Computed values

According to SevenNet-l3i5 (machine-learned potential), Re2ZnAl (P4/mmm, #123) has a ΔH_f of 0.1 eV atom⁻¹.
At the DFT-LDA level, ordered Ba0.5Ca0.5HfO3 (Amm2, #38) shows a ΔH_f of -3.6 eV atom⁻¹.
According to DFT (r2SCAN), NaS (P63/mmc, #194) has a ΔH_f of -0.3 eV atom⁻¹. When Na2S2 (P-62m) is measured, the formation enthalpy is -94.9 kcal/mol (298 K).
At the DFT (PBE) level, GeSiN2O (P1, #1) (ordering with P1 symmetry, 64% of pairs unlike) (remark: doubtful: it includes the strain energy of another functional's geometry) shows a ΔH_f of -1.0 eV atom⁻¹.
At the rev-vdW-DF2 level, ordered Mo0.5W0.5Te2 (P-6m2, #187) shows a ΔH_f of -0.1 eV atom⁻¹.
At the DFT (PBE) level, In2PAs (P-4m2) shows a ΔH_f of -0.2 eV atom⁻¹.
At the DFT-LDA level, HfSn3S7Se (Pm, #6) (remark: doubtful: it includes the strain energy of another functional's geometry) shows a ΔH_f of -0.7 eV atom⁻¹.
At the PET-MAD-S 1.6 (machine-learned potential) level, Bi8Se3P (P3m1) (remark: doubtful: it includes the strain energy of another functional's geometry) shows a ΔH_f of -0.1 eV atom⁻¹.
At the PET-MAD-S 1.6 (machine-learned potential) level, InGa2PSb2 (I-4m2, #119) shows a ΔH_f of -0.2 eV atom⁻¹.
According to LAK, ScRh6C2Se2 (Pm) (remark: doubtful: it includes the strain energy of another functional's geometry) has a ΔH_f of -0.2 eV atom⁻¹.
According to DFT-LDA, Al3PAsSb (P3m1) has a ΔH_f of -0.4 eV atom⁻¹.
At the PW91 level, SnC (Fm-3m) shows a ΔH_f of 1.3 eV atom⁻¹.